the aqueous conversion of [Hf(C4H3O6)(OH)3(H2O)]²⁻ (distorted octahedral, singlet, ligand bound by 1 alcohol O and 1 carboxyl O, protonated at alcohol O) to [Hf(C4H3O6)(OH)3]²⁻ (octahedral, singlet, ligand bound by 1 alcohol O and 2 carboxyl O, protonated at alcohol O), balanced by liquid water; ligand, in any protonation state: L-tartrate by LC-ωPBE-D3(BJ)/SMD//B3LYP-D4 with no outer waters (remark: not checked against measurements) -> ΔG° at 25 °C -21.2 kJ mol⁻¹
the aqueous conversion of [Ta(C2H3O2)2(OH)3] (distorted pentagonal bipyramidal, singlet, ligand bound by 4 carboxyl O) to [Ta(C2H3O2)(C2H4O2)(OH)4] (octahedral, singlet, ligand bound by 2 carboxyl O, protonated at carboxyl O), balanced by liquid water; ligand, in any protonation state: acetate by r2SCAN-D4/SMD//B3LYP-D4 with no outer waters (remark: not checked against measurements) -> ΔG° at 25 °C 11.8 kJ mol⁻¹
aqueous conversion of [In(C2H3N3)(H2O)5]³⁺ (octahedral, singlet, ligand bound by 1 ring N, protonated at ring N) to [In(C2H3N3)(H2O)6]³⁺ (pentagonal bipyramidal, singlet, ligand bound by 1 ring N, protonated at ring N), balanced by liquid water; ligand, in any protonation state: 1,2,4-triazole by PBE0-D3(BJ)/SMD//B3LYP-D4 with no outer waters (remark: not checked against measurements) -> ΔG° at 25 °C 14.9 kJ mol⁻¹
aqueous conversion of [In(C2H3O3)(H2O)4]²⁺ (octahedral, singlet, ligand bound by 1 alcohol OH and 1 carboxyl O, protonated at coordinated alcohol O) to [In(C2H3O3)(H2O)6]²⁺ (dodecahedral, singlet, ligand bound by 1 alcohol OH and 1 carboxyl O, protonated at coordinated alcohol O), balanced by liquid water; ligand, in any protonation state: glycolate by r2SCAN-D4/SMD//B3LYP-D4 with no outer waters (remark: not checked against measurements) -> ΔG° at 25 °C 15.8 kJ mol⁻¹
aqueous conversion of [Zr(SO3)(OH)2(H2O)4] (dodecahedral, singlet, ligand bound by 2 O) to [Zr(SO3)(OH)2(H2O)3] (pentagonal bipyramidal, singlet, ligand bound by 2 O), balanced by liquid water; ligand, in any protonation state: sulfite by ωB97M-V/SMD//B3LYP-D4 with 12 explicit outer waters and a learned potential's vibrations (remark: not checked against measurements; unsure by about 10 kJ/mol) -> ΔG° at 25 °C 8.0 kJ mol⁻¹
aqueous conversion of [ZrCl(OH)3(H2O)2] (distorted octahedral, singlet) to [ZrCl(OH)3(H2O)3] (capped octahedral, singlet), balanced by liquid water by ωB97M-V/SMD//B3LYP-D4 with no outer waters (remark: not checked against measurements) -> ΔG° at 25 °C 27.9 kJ mol⁻¹
aqueous conversion of [Cu(OH)(H2O)5]²⁺ (octahedral, triplet) to [Cu(OH)(H2O)5]²⁺ (octahedral, singlet) by LC-ωPBE-D3(BJ)/SMD//B3LYP-D4 with no outer waters (remark: not checked against measurements; a ligand is largely a radical, so the oxidation state is only formal) -> ΔG° at 25 °C 62.2 kJ mol⁻¹
aqueous conversion of [BiCl(OH)(H2O)4]⁺ (pentagonal pyramidal, singlet) to [BiCl(OH)(H2O)5]⁺ (pentagonal bipyramidal, singlet), balanced by liquid water by ωB97M-V/SMD//B3LYP-D4 with 12 explicit outer waters and a learned potential's vibrations (remark: not checked against measurements; unsure by about 10 kJ/mol) -> ΔG° at 25 °C 23.0 kJ mol⁻¹